Simulation summary

4H-SiC [P6₃mc], cobalt in an interstitial position (Coᵢ), total magnetization (μB): 1 for q = 0, 0 for q = -1; r²SCAN (remark: one charge is never the lowest (negative U); such barriers missed their lab check, and real ones can be far lower); classical capture barrier from the configuration-coordinate curves (electron capture at charge 0) 0.78 eV; Marcus capture barrier (electron capture at charge 0) 0.65 eV; Marcus capture barrier (hole capture at charge -1) 0.89 eV
diamond cubic Si [Fd-3m], S on Si's site next to interstitial Ni, net spin 1 μB at charge +1 and 0 μB at charge 0, in a metastable form at charge +1; HISS (remark: it has rearranged away from the named sites; from an extrapolated curve; such barriers missed their lab check, and real ones can be far lower); classical capture barrier from the configuration-coordinate curves (electron capture at charge +1) 0.18 eV; classical capture barrier from the configuration-coordinate curves (hole capture at charge 0) 0.88 eV